* Ti2FeRh in P4/mmm: r²SCAN magnetisation 0.13 T, spin polarisation at Fermi level 18 %
* SrMgPdGe2 in I-4m2: r²SCAN mean Bader basin volume (Sr) 18.7 Å³, mean Bader basin volume (Mg) 6.3 Å³, mean Bader basin volume (Pd) 24.8 Å³, mean Bader basin volume (Ge) 27.0 Å³
* CaMgSi2O6 in C2/c: r²SCAN electron mass (at 7° from the normal to the ab plane) 0.46 m_e, electron mass (along b) 0.49 m_e, electron mass (at 7° from a) 0.52 m_e
* NbV2Ga2 in P4/mbm: r²SCAN interband ε2 (0.5 eV) 48, interband ε2 (0.75 eV) 42, interband ε2 (1 eV) 36, interband ε2 (1.25 eV) 31, interband ε2 (1.5 eV) 29, interband ε2 (2 eV) 23